Calculated properties

compound & space group & method & result \\
\hline
SnZnLiSbO$_{6}$ & R3, rhombohedral & r2SCAN+rVV10 & hole density-of-states effective mass 5.75 mₑ; minimum CB to CB+1 separation ΔE$_{min}$ around the CBM 4.34 eV; effective electron mass m$_{n}$* in the direction of lowest mass 0.30 mₑ; heaviest principal electron mass 0.32 mₑ; splitting between the lowest and next conduction bands at the conduction band minimum 4.45 eV; minimum eigenvalue of the hole effective-mass tensor 2.84 mₑ \\
AlGa$_{3}$O$_{6}$ & Pna2$_{1}$, orthorhombic & r2SCAN+rVV10 & hole density-of-states effective mass 9.11 mₑ; minimum CB to CB+1 separation ΔE$_{min}$ around the CBM 2.11 eV; heaviest principal electron mass 0.32 mₑ; splitting between the lowest and next conduction bands at the conduction band minimum 2.36 eV; minimum eigenvalue of the hole effective-mass tensor 1.95 mₑ; hole effective mass in the heaviest direction 19.41 mₑ \\